Simulation summary

compound  method  remark  result
substitutional Ge at the Mo site 2.4 Å below the Si-terminated Mo₃Si(110) surface  BEEF-vdW on rescaled rev-vdW-DF2 geometries  the same calculation in rev-vdW-DF2 missed its lab check on pure metals  formation energy of substitutional Ge on the Mo site (referenced to the elemental solids) 1.77 eV; solute segregation energy (zero at the corresponding site 4.1 Å deep, negative where this site is more stable) 0.04 eV
substitutional Pt at the Nb site 1.2 Å below the Si-terminated NbSi₂(10-12) surface  rev-vdW-DF2  this method missed its lab check on pure metals  formation energy of substitutional Pt on the Nb site (referenced to the elemental solids) 0.16 eV; solute segregation energy (zero at the corresponding site 4.1 Å deep, negative where this site is more stable) -1.33 eV
Ga in place of one Pd atom in the top plane of the Pd(100) surface  BEEF-vdW on rescaled rev-vdW-DF2 geometries  the same calculation in rev-vdW-DF2 missed its lab check on pure metals  substitutional impurity formation energy (μ_Ga set by gaseous GaH₃ minus 3/2 H₂, μ_Pd by bulk solid Pd) -3.35 eV; solute segregation energy (zero at the corresponding site 3.9 Å deep, negative where this site is more stable) 0.07 eV
Ni_Cu defect 1.0 Å beneath the Al-terminated (001) surface of θ-CuAl₂  RPBE on rescaled rev-vdW-DF2 geometries  the same calculation in rev-vdW-DF2 missed its lab check on pure metals  energy of substituting an atom from ferromagnetic solid nickel for copper, with the removed atom going to solid copper -1.01 eV; solute segregation energy (zero at the corresponding site 3.5 Å deep, negative where this site is more stable) -0.02 eV